Computed values

Zn on Si's site next to interstitial Fe in diamond cubic Si in Fd-3m (net spin 4 μB at charge 0 and 3 μB at charge -1) was studied in HISS (remark: such barriers missed their lab check, and real ones can be far lower), where its Marcus barrier for electron capture in charge state 0 equals 0.35 eV and its non-radiative hole-capture barrier by Marcus theory, starting from charge state -1 equals 1.74 eV.